Simulation summary

r2SCAN+U gives NiMoO3 in R3c (remark: not an altermagnet) a maximum spin polarization of the current over all directions of 0.00 %, a largest altermagnetic splitting between spin-up and spin-down bands of 0.00 eV and an average AM spin splitting of 0.000 eV.
r2SCAN+U predicts that spinel-type Fe2AlO4 (remark: not an altermagnet) has a maximum spin polarization of the current over all directions of 0.00 %, a largest altermagnetic splitting between spin-up and spin-down bands of 0.00 eV and an average AM spin splitting of 0.000 eV.
r2SCAN+U gives NiVO(AsO4) in Pnma a maximum spin polarization of the current over all directions of 0.00 %, a largest altermagnetic splitting between spin-up and spin-down bands of 0.00 eV, an average AM spin splitting of 0.000 eV and a stabilization energy of the best altermagnetic state over the best non-altermagnetic state of -1.2 meV per magnetic atom.
r2SCAN+U predicts that Mn2O(PO4) in C2/c (remark: not an altermagnet, but too close in energy to one to be ranked) has a maximum spin polarization of the current over all directions of 0.00 %, a largest altermagnetic splitting between spin-up and spin-down bands of 0.00 eV and an average AM spin splitting of 0.000 eV.
DFT (r2SCAN) gives GeRuO4 in P2_1/c (remark: not an altermagnet) a maximum spin polarization of the current over all directions of 0.00 %, a largest altermagnetic splitting between spin-up and spin-down bands of 0.00 eV and an average AM spin splitting of 0.000 eV.
r2SCAN+U predicts that FeVSiO5 in C2/c (remark: not an altermagnet, but too close in energy to one to be ranked) has a maximum spin polarization of the current over all directions of 0.00 %, a largest altermagnetic splitting between spin-up and spin-down bands of 0.00 eV and an average AM spin splitting of 0.000 eV.
DFT (r2SCAN) gives PtTcO4 in I4_1md a maximum spin polarization of the current over all directions of 28 %, a largest altermagnetic splitting between spin-up and spin-down bands of 0.61 eV, an average AM spin splitting of 0.114 eV and a stabilization energy of the best altermagnetic state over the best non-altermagnetic state of 6.7 meV per magnetic atom.
DFT (r2SCAN) predicts that LiFe2Ga4 in I4/mmm has a maximum spin polarization of the current over all directions of 13 %, a largest altermagnetic splitting between spin-up and spin-down bands of 0.43 eV, an average AM spin splitting of 0.073 eV and a stabilization energy of the best altermagnetic state over the best non-altermagnetic state of 148.8 meV per magnetic atom.
r2SCAN+U gives Cu2ThO4 in P4_2/nnm (remark: not an altermagnet) a maximum spin polarization of the current over all directions of 0.00 %, a largest altermagnetic splitting between spin-up and spin-down bands of 0.00 eV and an average AM spin splitting of 0.000 eV.
r2SCAN+U predicts that NiMn4O8 in C2/m (remark: not an altermagnet) has a maximum spin polarization of the current over all directions of 0.00 %, a largest altermagnetic splitting between spin-up and spin-down bands of 0.00 eV and an average AM spin splitting of 0.000 eV.
r2SCAN+U predicts that V2O3 in Pna21 (remark: not an altermagnet) has a maximum spin polarization of the current over all directions of 0.00 %, a largest altermagnetic splitting between spin-up and spin-down bands of 0.00 eV and an average AM spin splitting of 0.000 eV.